Calculated properties

Task: estimate the HSE06 hybrid DFT result for the (100) surface of Sr2Ni3 (Immm) (8.4 Å film).
Answer: DOS within ~0.2 eV of E<sub>F</sub> 0.621 states/eV per atom

Q: What does HSE12 give for the (101) surface of Ga8Sn (I4/mmm) (8.0 Å film) (remark: doubtful: it includes the strain energy of another functional's geometry)?
A: The specific surface energy is 0.39 J/m2.

Q: What does GGA-PBEsol give for a Ni-on-Ge substitution (Ni<sub>Ge</sub>) in MnCoGe (P6<sub>3</sub>/mmc, #194) (1 in 12)?
A: The cell parameter a is 4.019 angstrom, the lattice parameter c is 4.987 angstrom, the mean dopant–neighbour distance over the 11 closest atoms is 2.502 angstrom and the change in cell volume per atom is -0.840 %.

Task: estimate the r2SCAN meta-GGA result for CdHgTe<sub>2</sub>(001) (Pnma, #62) (6.0 Å film) (remark: doubtful: it includes the strain energy of another functional's geometry).
Answer: specific surface energy 0.32 J/m2